First-principles data

With HSE06 with r2SCAN's spin-orbit shift, we obtain for the 2D heterostructure SnSe/ZnPS3 a computed lower sheet's gap of 3.430 eV and a computed upper sheet's gap of 1.510 eV.
Calculations on the 2D heterostructure PtSeTe/WSi2N4 with HSE06 with r2SCAN's spin-orbit shift yield a computed lower sheet's gap of 2.730 eV and a computed upper sheet's gap of 1.131 eV.
With HSE06 with r2SCAN's spin-orbit shift, we obtain for In2Se3-tet on PtSSe a computed lower sheet's gap of 2.111 eV and a computed upper sheet's gap of 1.504 eV.
With HSE06 with r2SCAN's spin-orbit shift, we obtain for the 2D heterostructure PtTeS/phosphorene (remark: unreliable, as it has next to no gap) a computed lower sheet's gap of 1.554 eV and a computed upper sheet's gap of 1.230 eV.
Calculations on antimonene on WS2 with HSE06 with r2SCAN's spin-orbit shift yield a computed lower sheet's gap of 2.044 eV and a computed upper sheet's gap of 1.466 eV.
With HSE06 with r2SCAN's spin-orbit shift, we obtain for the 2D heterostructure Mo0.5W0.5Se2/CdI2 a computed lower sheet's gap of 3.116 eV and a computed upper sheet's gap of 1.759 eV.
Calculations on the 2D heterostructure WSeTe/MoSeTe with HSE06 with r2SCAN's spin-orbit shift yield a computed lower sheet's gap of 1.592 eV and a computed upper sheet's gap of 1.493 eV.
Calculations on the 2D heterostructure ZrS2/ZrSeS with HSE06 with r2SCAN's spin-orbit shift yield a computed lower sheet's gap of 1.376 eV and a computed upper sheet's gap of 1.981 eV.
With HSE06 with r2SCAN's spin-orbit shift, we obtain for the 2D heterostructure HfSSe/MoS2 a computed lower sheet's gap of 2.074 eV and a computed upper sheet's gap of 1.411 eV.
With HSE06 with r2SCAN's spin-orbit shift, we obtain for the 2D heterostructure HfNI/HfS2 a computed lower sheet's gap of 2.007 eV and a computed upper sheet's gap of 1.367 eV.
With HSE06 with r2SCAN's spin-orbit shift, we obtain for the 2D heterostructure PtSTe/HfSeS a computed lower sheet's gap of 1.411 eV and a computed upper sheet's gap of 1.230 eV.
With HSE06 with r2SCAN's spin-orbit shift, we obtain for the 2D heterostructure WSTe/WSe2 a computed lower sheet's gap of 1.720 eV and a computed upper sheet's gap of 1.649 eV.
With HSE06 with r2SCAN's spin-orbit shift, we obtain for the 2D heterostructure MoTe2/MoO3 (remark: unreliable, as it has next to no gap) a computed lower sheet's gap of 3.037 eV and a computed upper sheet's gap of 1.367 eV.
With HSE06 with r2SCAN's spin-orbit shift, we obtain for the 2D heterostructure BiI3/In2Se3-down a computed lower sheet's gap of 1.504 eV and a computed upper sheet's gap of 2.164 eV.
With HSE06 with r2SCAN's spin-orbit shift, we obtain for the 2D heterostructure MgAl2S4/Sb2Te3 a computed lower sheet's gap of 0.718 eV and a computed upper sheet's gap of 3.018 eV.
Calculations on the 2D heterostructure MoTe2/arsenene with HSE06 with r2SCAN's spin-orbit shift yield a computed lower sheet's gap of 2.117 eV and a computed upper sheet's gap of 1.367 eV.
With HSE06 with r2SCAN's spin-orbit shift, we obtain for Mo0.5W0.5Te2 on In2Se3-oct (remark: unreliable, as it has next to no gap) a computed lower sheet's gap of 1.504 eV and a computed upper sheet's gap of 1.286 eV.
With HSE06 with r2SCAN's spin-orbit shift, we obtain for GeI2 on GaS a computed lower sheet's gap of 3.297 eV and a computed upper sheet's gap of 2.665 eV.
With HSE06 with r2SCAN's spin-orbit shift, we obtain for the 2D heterostructure ZrS3/HfNBr a computed lower sheet's gap of 2.972 eV and a computed upper sheet's gap of 2.013 eV.
With HSE06 with r2SCAN's spin-orbit shift, we obtain for the 2D heterostructure WSTe/PtS2 (remark: unreliable, as it has next to no gap) a computed lower sheet's gap of 2.621 eV and a computed upper sheet's gap of 1.649 eV.
Calculations on the 2D heterostructure InSe/MoSeTe with HSE06 with r2SCAN's spin-orbit shift yield a computed lower sheet's gap of 1.592 eV and a computed upper sheet's gap of 2.388 eV.
With HSE06 with r2SCAN's spin-orbit shift, we obtain for the 2D heterostructure Mo0.25W0.75S2/MoTe2 a computed lower sheet's gap of 1.367 eV and a computed upper sheet's gap of 2.048 eV.
With HSE06 with r2SCAN's spin-orbit shift, we obtain for the 2D heterostructure PtTeSe/MoSTe (remark: unreliable, as it has next to no gap) a computed lower sheet's gap of 1.490 eV and a computed upper sheet's gap of 1.131 eV.
With HSE06 with r2SCAN's spin-orbit shift, we obtain for the 2D heterostructure HfS2/WSTe (remark: unreliable, as it has next to no gap) a computed lower sheet's gap of 1.649 eV and a computed upper sheet's gap of 2.007 eV.